* pristine Pt(111), ordered monolayer of the alkyne C8H6 (R-C≡CH → RCC* + ½ H2, R = phenyl): optB88-vdW on rev-vdW-DF2 geometries (remark: this kind of calculation missed its lab check; at one density or more, includes a rearrangement of the surface) grafting density σ with minimum energy per molecule (σ = 3.75, 4.28 or 5) 5.00 molecules/nm²
* uncoated AlN(10-10) substrate, ordered monolayer of the phosphonic acid C12H24F3O3P (R-PO(OH)2 → RPO3H* + H*, R = 12,12,12-trifluorododecyl, H* on a surface anion): BEEF-vdW on rev-vdW-DF2 geometries (remark: this kind of calculation missed its lab check; at one density or more, protons moved, so the layer isn't quite the equation's product; at one density or more, the molecules pull a cation off the surface, and may etch it) grafting density σ with minimum energy per molecule (σ = 2.59, 3.24 or 4.32) 3.24 molecules/nm²